Compound & Space group & System & Functional & Remark & Result \\
\hline
Ta$_{2}$W$_{2}$O$_{11}$ & R$\bar{3}$m & holes & r2SCAN + SOC & - & Seebeck coefficient at 900 K (doping 1e+18 per cm³) 863 μV/K; Seebeck coefficient at 900 K (doping 1e+19 per cm³) 665 μV/K; Seebeck coefficient at 900 K (doping 1e+20 per cm³) 466 μV/K; Seebeck coefficient at 900 K (doping 1e+21 per cm³) 267 μV/K \\
NiRhAs & P4/nmm & holes & r2SCAN + SOC & The undoped crystal's own electrons and holes change the coefficient by 10 μV/K or more up to 10²¹ per cm³ at 300 K, up to 10²¹ at 600 K and up to 10²¹ at 900 K, and the second set's often at heavier doping and lower temperature too. Those values, of which some even have their sign reversed, hang on the overlap, and on giving electrons and holes the same relaxation time. r2SCAN can close a real gap. HSE06 gives these bands no gap & Seebeck coefficient at 900 K (doping 1e+18 per cm³) -15 μV/K; Seebeck coefficient at 900 K (doping 1e+19 per cm³) -15 μV/K; Seebeck coefficient at 900 K (doping 1e+20 per cm³) -15 μV/K; Seebeck coefficient at 900 K (doping 1e+21 per cm³) -15 μV/K \\
Ba2SrO3 & Immm & electrons & HSE06 + SOC & - & Seebeck coefficient at 900 K (doping 1e+18 per cm³) -648 μV/K; Seebeck coefficient at 900 K (doping 1e+19 per cm³) -450 μV/K; Seebeck coefficient at 900 K (doping 1e+20 per cm³) -258 μV/K; Seebeck coefficient at 900 K (doping 1e+21 per cm³) -96 μV/K \\
MgZr(SO4)3 & R3c & electrons & HSE06 + SOC & - & Seebeck coefficient at 900 K (doping 1e+18 per cm³) -783 μV/K; Seebeck coefficient at 900 K (doping 1e+19 per cm³) -584 μV/K; Seebeck coefficient at 900 K (doping 1e+20 per cm³) -385 μV/K; Seebeck coefficient at 900 K (doping 1e+21 per cm³) -184 μV/K \\
NaBa$_{3}$TaO$_{6}$ & R$\bar{3}$c & holes & HSE06 + SOC & The holes are so heavy that they may hop rather than move in bands, which the calculation assumes & Seebeck coefficient at 900 K (doping 1e+18 per cm³) 856 μV/K; Seebeck coefficient at 900 K (doping 1e+19 per cm³) 658 μV/K; Seebeck coefficient at 900 K (doping 1e+20 per cm³) 460 μV/K; Seebeck coefficient at 900 K (doping 1e+21 per cm³) 262 μV/K \\
B$_{2}$S$_{2}$O$_{9}$ & C2 & electrons & HSE06 + SOC & - & Seebeck coefficient at 900 K (doping 1e+18 per cm³) -576 μV/K; Seebeck coefficient at 900 K (doping 1e+19 per cm³) -378 μV/K; Seebeck coefficient at 900 K (doping 1e+20 per cm³) -190 μV/K; Seebeck coefficient at 900 K (doping 1e+21 per cm³) -50 μV/K \\
MgHgSe2 & Cm & electrons & HSE06 + SOC & - & Seebeck coefficient at 900 K (doping 1e+18 per cm³) -392 μV/K; Seebeck coefficient at 900 K (doping 1e+19 per cm³) -205 μV/K; Seebeck coefficient at 900 K (doping 1e+20 per cm³) -72 μV/K \\
InGaO$_{2}$ & R$\bar{3}$m & holes & r2SCAN + SOC & The undoped crystal's own electrons and holes change the coefficient by 10 μV/K or more up to 10¹⁹ per cm³ at 300 K, up to 10²⁰ at 600 K and up to 10²⁰ at 900 K, and the second set's often at heavier doping and lower temperature too. Those values hang on the overlap, and on giving electrons and holes the same relaxation time. r2SCAN can close a real gap. HSE06 gives these bands a gap of 0.05 eV & Seebeck coefficient at 900 K (doping 1e+18 per cm³) 35 μV/K; Seebeck coefficient at 900 K (doping 1e+19 per cm³) 39 μV/K; Seebeck coefficient at 900 K (doping 1e+20 per cm³) 59 μV/K \\